Computed values

Task: estimate the r²SCAN result for Zr-doped wurtzite Al0.75Sc0.25N with Zr on 6.25% of cation sites and charge-compensating vacancies on 2.08% of cation sites (stress-free, one quasi-random Al32Sc12Zr3N48 cell, uniform polarization reversal through the layered hexagonal structure) (remark: not checked against measurements).
Answer: polarisation switching barrier 96.7 meV per formula unit, energy of the switched state relative to the initial state, with the dopant sites unchanged 9.2 meV per formula unit and spontaneous polarization P_s (half the switched charge along c) 102.4 μC/cm2

Task: estimate the ωB97M-V//ωB97X-D3(BJ) result for the gas-phase EI fragmentation TiCl3(NC4H8) + e⁻ → [NC4H8]⁺ (rearrangement ion) + TiCl3 + 2e⁻ (ligand: pyrrolidino) (remark: not checked against measurements).
Answer: thermodynamic threshold energy at 0 K 8.09 eV

Task: estimate the r2SCAN ΔSCF result for an O atom (bonded to 3 Ti at 2.17 to 2.27 Å and 2 Zr at 2.18 to 2.43 Å; 3.3 Å from the defect's centre; 1.4 Å outside the electrode's outer plane that the polarization points away from) at Cl on O's site (1.6 Å into the orthorhombic Hf0.5Zr0.5O2 from the electrode's outer plane that the polarization points away from) in a stack of orthorhombic Hf0.5Zr0.5O2 between TiN(111) electrodes with 5.6 more O per nm² (remark: atoms' shifts narrowly missed their lab check; one small model of the interface; the oxide has a head-to-head domain wall; the shift's zero is unsure by a few tenths of an eV).
Answer: core-level O 1s binding-energy shift (relative to the mean line 3 to 5.5 Å from the metal in the orthorhombic Hf0.5Zr0.5O2 without the defect) -0.17 eV

Q: What does optB88-vdW//rev-vdW-DF2 give for SiFI2* → SiI2* + F* on the Si-terminated TaSi2(10-12) surface (remark: the same calculation in rev-vdW-DF2 missed its lab check)?
A: The intrinsic activation energy of the surface step, from the adsorbed reactant is 0.58 eV.

Q: What does r2SCAN on r2SCAN+rVV10 geometries give for a slab model of the orthorhombic Pca21 HfO2 (010) surface (free-standing, 6 cation layers) (polar axis c, bare) (remark: not checked against measurements)?
A: The surface energy (mean of both faces) is 2.08 J m-2, the energy measured from that of the bulk P21/c monoclinic structure is 631.3 meV per cation, the energy of the parent bulk crystal relative to the bulk monoclinic (P21/c) phase is 61.7 meV per cation and the magnitude of the vacuum potential step across the slab is 0.00 eV.

Task: estimate the harmonic transition-state theory on rev-vdW-DF2 result for the splitting of adsorbed CH2C into adsorbed CHC and one hydrogen adatom on the nitrogen-terminated (10-11) plane of epsilon-phase TaN (remark: this method missed its lab check on barriers).
Answer: log10 of the forward rate coefficient in s⁻¹ at 200 °C 7.4, log10 of the forward rate coefficient in s⁻¹ at 300 °C 8.4, log10 of the forward rate coefficient in s⁻¹ at 400 °C 9.0 and log10 of the site-normalized backward rate constant in s⁻¹ at unit coverages, 300 °C 3.6

Q: What does RPBE on rescaled r2SCAN geometries give for the Cu-C pair (Cu on Ir's site and interstitial C) in Ir in Fm-3m (108-site supercell) (remark: not checked against measurements)?
A: The binding energy (most stable structure identified, positive for attraction and negative for repulsion) is 0.342 eV.

Task: estimate the r²SCAN result for Al in place of Sc at the Al3Sc(111) / TaN(0001) (WC-type, N-terminated) coincidence interface (one antisite atom per 0.87 nm², matched at 1:4 surface cells, rotated by 0°, TaN strained by -1.6% and -1.6%) (remark: not checked against measurements; an idealized interface, with no sites tried inside the TaN; the conductor would break within itself first; the fracture surfaces are metastable).
Answer: free-surface segregation energy from a substitutional site in bulk Al3Sc (negative if bound) (antisite atom on the TaN fracture surface) -2.41 eV

Q: What does r²SCAN give for a freestanding 2.41-nm-thick (0001)-oriented thin film of hexagonal WC in P-6m2 (17 atomic layers, both faces W-terminated, 300 K, current along [11-20]) (remark: not checked against measurements)?
A: The width-normalized ballistic conductance is 9.54 G₀/nm, the area-normalized ballistic conductance is 0.306 ×10¹⁵ S/m², the bulk-normalized ballistic conductance per area is 1.16 and the conductivity relative to bulk at the same constant relaxation time is 1.14.

Q: What does ωB97M-V//ωB97X-D3(BJ) give for the gas-phase dissociation BCl2(Me-amd) → BCl(Me-amd) + Cl (Me-amd: N,N'-dimethylacetamidinato) (remark: not checked against measurements)?
A: The D_0 is 4.50 eV.

Q: What does r2SCAN + a Boltzmann size-effect model give for orthorhombic Ca2MgPt2 in Immm ((110) top surface, current in that plane and perpendicular to [1-11], single crystal with fully diffuse surfaces) (remark: not checked against measurements; its bulk resistivity comes from a calculation that missed its lab check)?
A: The resistivity at 295 K for a film thickness of 5 nm is 25.3 μΩ-cm, the resistivity at 295 K for a film thickness of 10 nm is 17.9 μΩ-cm and the resistivity at 295 K for a film thickness of 20 nm is 13.9 μΩ-cm.

Task: estimate the ωB97X-D3(BJ) result for gaseous NbO(OMe)⁺ (doublet, cation of: methoxooxoniobium).
Answer: net Hirshfeld charge on the Nb atom 1.25 e, partial charge (Hirshfeld) of the lone O on central Nb -0.29 e, Hirshfeld charge on the methoxy ligand 0.04 e, Hirshfeld spin on Nb 0.97, Hirshfeld spin population on the terminal O atom bonded to the central Nb 0.00 and Hirshfeld spin pop. on OMe 0.02

Task: estimate the a collision-limit estimate on ωB97M(2)//PBE0-D3(BJ) result for the gas-phase reaction Sb(iBu)Cl2 → SbCl2 + iBu (remark: not checked against measurements).
Answer: common logarithm of an upper bound on the high-pressure-limit rate constant in s⁻¹ at 200 °C -7.6, common logarithm of an upper bound on the high-pressure-limit rate constant in s⁻¹ at 300 °C -2.8 and common logarithm of an upper bound on the high-pressure-limit rate constant in s⁻¹ at 400 °C 0.6

Q: What does ωB97M-V/SMD//B3LYP-D4 give for the aqueous cleavage of the Sn-O bond of Sn(CH3)(OH)2-OSn(OH)2CH3 (a cluster model of a tin-oxo resist) by oxalic acid (3 further explicit waters, etchant at 1 mol/L, a path on which the metal first binds the new group) (remark: this method missed its lab check; includes the metal's uptake of water; the metal may hold too few waters; forms with a further bridge, which can be much lower, were left out)?
A: The ΔG of the reactant complex vs. separated reactants (25 °C) is -19.0 kJ/mol, the G_rel of the 1st intermediate (intact bond, new metal-bound group other than H2O, T = 25 °C, referenced to separated reactants) is -26.9 kJ/mol, the Gibbs free energy change ΔG on going from the separated reactants to the second TS (Sn–O bond formation) at 25 °C is -8.9 kJ/mol, the ΔG(IM2) relative to isolated reactants (bond unbroken, new metal-bound group other than H₂O, T = 25 °C) is -67.3 kJ/mol, the Gibbs free energy of TS3 (2 H transfers) relative to the separated reactants at 25 °C is -44.6 kJ/mol and the relative Gibbs energy of IM3 (bond unbroken, new non-aqua ligand on the metal center, separated reactants = 0, 25 °C) is -70.5 kJ/mol.

Task: estimate the r2SCAN+rVV10 result for wz-Al0.67Sc0.33N with a cation-site B concentration of 8.33% ((0001) film at -2% biaxial strain, one quasi-random Al28Sc16B4N48 cell, uniform polarization reversal through the layered hexagonal structure) (remark: not checked against measurements).
Answer: polarisation switching barrier 297.0 meV per formula unit and energy of the switched state relative to the initial state, with the dopant sites unchanged 16.9 meV per formula unit

Q: What does dielectric-dependent range-separated hybrid r2SCAN give for Au on Se's site in free-standing monolayer InSe (remark: the same atoms are lower as another defect; such values missed their lab check)?
A: The trap level E_t − E_v (+/0) is 1.81 eV, the trap depth E_c − E_t (+/0) is 1.37 eV and the (+1/0) transition level referenced to vacuum is -5.13 eV.

Task: estimate the r²SCAN result for a Si atom (bonded to 4 O at 1.60 to 1.63 Å; 5.5 Å into the amorphous SiO2 from the electrode's outer plane) in a stack of Ru(0001)/amorphous SiO2/Ru(0001) with an excess of 1.1 O atoms nm⁻² (remark: one small model of the interface).
Answer: net atomic charge of Si from Bader analysis of the ground state 3.36 e and number of extra electrons on the core-ionised atom in bands within approximately 1 eV of the Fermi level 0.00

Task: estimate the r2SCAN+rVV10 result for H-covered Pd(111) at a coverage of 15.3 H atoms/nm², starting from the clean surface (0.79 nm² cell) (remark: its electronic state is in doubt; r2SCAN+rVV10's magnetism here may be an artefact).
Answer: mean net atomic charge (Bader) before modification, surface Pd that gains 3 added H neighbours -0.04 e, mean Bader charge of surface Pd bonded to 3 added H, after modification 0.10 e, mean interatomic distance, prior to modification, along the Pd–Pd back bonds that stay intact, for surface Pd binding 3 added H 2.754 Å and mean interatomic distance along intact Pd–Pd back bonds in the modified surface, for surface Pd binding 3 added H 2.765 Å

Q: What does r²SCAN give for an H on metal at an O vacancy holding two H (charge 0) in amorphous In-Ga-Zn oxide (In:Ga:Zn = 1:1:2) (remark: such values missed their lab check, which had only other elements; a learned potential made the glass; some sites include a lasting rearrangement of the glass)?
A: The avg. absolute ²H QCC (C_Q, 10 sites) is 0.067 MHz, the unsigned quadrupolar coupling C_Q of the ²H nucleus, lowest value among 10 sites is 0.051 MHz, the ²H C_Q magnitude (max. of 10 sites) is 0.087 MHz and the 1σ dispersion in the magnitude of C_Q (e²qQ/h) for ²H over 10 sites is 0.011 MHz.

Task: estimate the detailed balance with unit sticking on r2SCAN+rVV10//rev-vdW-DF2 result for CH2NH/Al3Sc(111) with mixed Al/Sc termination (remark: the same calculation in rev-vdW-DF2 missed its lab check on binding energies).
Answer: log10 of the desorption rate constant in s⁻¹ at 200 °C -6.5, log10 of the desorption rate constant in s⁻¹ at 300 °C -2.3 and log10 of the desorption rate constant in s⁻¹ at 400 °C 0.6

Task: estimate the r2SCAN with HSE06 band edges result for a C substitutional on Zr in tetragonal ZrO2 (remark: the host's gap may be too narrow; the carriers probably lie mostly on the host's atoms).
Answer: trap level E_t − E_v (4+/2+) 1.44 eV, trap depth E_c − E_t (4+/2+) 4.27 eV, trap level E_t − E_v (2+/0) 1.64 eV and trap depth E_c − E_t (2+/0) 4.07 eV

Task: estimate the B3LYP-D4/C-PCM result for the first transition state in the aqueous cleavage of the Si-N bond of Si(NH2)3-NHSi(CH3)3 (a cluster model of SiCN) by acid hydrolysis with H3O⁺ (3 further explicit waters, etchant at 1 mol/L, associative path; at this point: Si-O forms).
Answer: distance between the central Si and the leaving N 1.707 Å, imaginary-mode frequency ν_i (magnitude) 74 cm⁻¹, Si-O distance (forming bond) 2.251 Å and ∠(incoming group···central atom–leaving group) 89 deg

Q: What does r2SCAN+rVV10 give for K adatom on a free-standing graphene sheet with a C monovacancy edged by 3 N dopants, one on each rim site (where it lands)?
A: The Bader charge on the K atom is 0.88 e, the Hirshfeld-partitioned spin magnetization on K is 0.00 μB, the net magnetic moment (spin) is 0 μB and the shortest potassium–nitrogen distance is 2.58 Å.

Task: estimate the scalar-relativistic Hartree-Fock result for an isolated pair of neutral Nb and Xe atoms (lowest electronic state found, head-on collision, by centre-of-mass energy) (remark: not checked against measurements).
Answer: internuclear separation at closest approach for E = 1 eV 2.624 Å, internuclear separation at closest approach for E = 3 eV 2.300 Å, internuclear separation at closest approach for E = 10 eV 1.951 Å, internuclear separation at closest approach for E = 30 eV 1.630 Å, internuclear separation at closest approach for E = 100 eV 1.287 Å and internuclear separation at closest approach for E = 300 eV 0.986 Å